Simulation summary

formula, case, functional, remark, result
substitutional Al on an Ga site near the amorphous Al2O3/amorphous InGaZnO4 interface, 2.2 Å into the a-InGaZnO4 from interface 1, HSE06, one site in one model; includes a wider rearrangement of the stack; this method missed its lab check, thermodynamic charge-state transition energy (+2/0) measured from the valence band top of amorphous InGaZnO4 1.39 eV
interstitial O atom in the vicinity of the a-SiO2/a-InGaZnO4 interface, "1.1 Å inside a-InGaZnO4 from interface 2, coordinated by 3 In (q = +2) or by 1 Ga and 2 Zn (q = -2)", TASK, one site in one model; the glass itself may hold the carrier; the defect moves or rebonds away from this site; the same calculation in HSE06 missed its lab check, thermodynamic charge-state transition energy (+1/0) measured from the valence band top of amorphous InGaZnO4 0.29 eV